Within one-shot HSE06 on r2SCAN+rVV10 orbitals and geometries, a vacuum-separated HfO2 (110) slab containing 8 cation layers and constructed from the monoclinic structure (space group P21/c) (with 1 NH3 taken up on each face per 38 Å² cell) (remark: not checked against measurements; the lowest empty level may be a vacuum state; sensitive to the arrangement of H; the k-mesh can miss a band edge) is found to have an average electron affinity (EA) of the top and bottom surfaces of 0.59 eV and a calculated bandgap (counting any surface states) of 4.95 eV.

Within r2SCAN+rVV10, an isolated slab with 8 metal-atom layers built from bulk ferroelectric Pca21 ZrO2 in the (110) orientation (polar axis c, with 1 NH3 taken up on each face per 37 Å² cell) (remark: not checked against measurements; sensitive to the arrangement of H; the k-mesh can miss a band edge) is found to have an electron affinity measured from the bulk EC to the mean of the two surface vacuum levels of 1.73 eV.